{"compound": "am-InGaZnO4", "system": "O atom (neighbours Zn at 2.02 Å (which has 4 O), In at 2.20 Å (6 O), In at 2.23 Å (5 O), In at 2.31 Å (6 O); 2.59 Å from the defect) at an O vacancy holding one H (charge -1; as H on metal; the missing O was bonded to 2 In and 2 Zn; nearest metals In at 2.0 Å, Zn at 2.0 Å, In at 2.5 Å, Zn at 2.8 Å and Ga at 3.6 Å)", "method": "DFT (r2SCAN)", "remark": "such values missed their lab check; a learned potential made the glass; it may ionize in a larger cell; metals trap two of the electrons, and in HSE06 such forms are almost never as stable as charge +1", "¹⁷O quadrupolar coupling constant C_Q [MHz]": 1.70, "asymmetry parameter of the nuclear quadrupole interaction": 0.60}
{"compound": "alpha-quartz silica", "system": "defect pair of Si-site C and O-site C, charge -1, spin 1/2, about C1 symmetry, nucleus: Si with 3 O at 1.63 to 1.66 Å and 1 C at 1.85 Å, 1.85 Å from the atom with the most spin", "method": "hybrid DFT (HSE06)", "remark": "this charge is never the stable one; the isotropic part lacks core polarization", "²⁹Si Fermi contact term [MHz]": 46.6, "anisotropic ²⁹Si hyperfine constant b (A∥ = a + 2b) [MHz]": -3.34}